First-principles data

Q: What does the study of doping limits (r2SCAN, against HSE06's band edges) give for Cu3PS4 (space group P63mc)?
A: The p-type doping limit above the valence-band top is -1.20 eV and the n-type doping limit below the conduction-band bottom is 0.50 eV.

Task: estimate the the study of doping limits (r2SCAN+rVV10, against HSE06's band edges) result for cesium yttrium zinc telluride (CsYZnTe3) (space group Cmcm).
Answer: p-type doping limit above the valence-band top -0.48 eV and n-type doping limit below the conduction-band bottom 0.38 eV

Task: estimate the the study of doping limits (r2SCAN, against HSE06's band edges) result for barium strontium sulfide (BaSr2S3) (space group I4/mmm).
Answer: p-type doping limit above the valence-band top -0.19 eV and n-type doping limit below the conduction-band bottom -1.38 eV

Q: What does the study of doping limits (r2SCAN+rVV10, against HSE06's band edges) give for thallium lutetium sulfide (TlLuS2) (space group R3m)?
A: The p-type doping limit above the valence-band top is -1.10 eV and the n-type doping limit below the conduction-band bottom is 0.37 eV.